## (110)-oriented GaO surface [Imm2], 8.6 Å thick film
r²SCAN results
surface energy σ: 2.1 J m-2

## (101)-oriented VMoRu surface [P4/nmm], 11.5 Å thick film
HSE06 results
remark: doubtful: it includes the strain energy of another functional's geometry
surface energy σ: 3.3 J m-2

## (100)-oriented Ti4NbGa3 surface [I4/mmm], 4.4 Å thick film
HSE06 results
remark: doubtful: it includes the strain energy of another functional's geometry
surface energy σ: 1.8 J m-2

## (001)-oriented TaNiGe surface [Pnma], 3.6 Å thick film
r²SCAN results
surface energy σ: 2.2 J m-2

## (100)-oriented Rh2PtIn surface [I4/mmm], 8.0 Å thick film
MS-B86bl results
remark: doubtful: it includes the strain energy of another functional's geometry
surface energy σ: 1.7 J m-2

## (110)-oriented Sc3Au2Cu surface [P4/mmm], 9.4 Å thick film
HSE12s results
remark: doubtful: it includes the strain energy of another functional's geometry
surface energy σ: 1.3 J m-2

## (001)-oriented Mn2Ge surface [I4/mmm], 12.3 Å thick film
HSE06 results
remark: doubtful: it includes the strain energy of another functional's geometry
surface energy σ: 0.7 J m-2

## (110)-oriented Mg3Sc4Rh surface [P4/mmm], 11.5 Å thick film
r²SCAN results
surface energy σ: 1.2 J m-2

## (010)-oriented Rh6Zn5B surface [Immm], 8.9 Å thick film
HISS results
remark: doubtful: it includes the strain energy of another functional's geometry
surface energy σ: 1.9 J m-2

## (010)-oriented Hf4CN surface [Cmmm], 15.1 Å thick film
LDA results
remark: doubtful: it includes the strain energy of another functional's geometry
surface energy σ: 2.6 J m-2

## (010)-oriented InBi surface [Pmmn], 8.5 Å thick film
PBEsol results
surface energy σ: 0.5 J m-2

## (110)-oriented MgScGa surface [F-43m], 6.8 Å thick film
PBEsol results
surface energy σ: 1.2 J m-2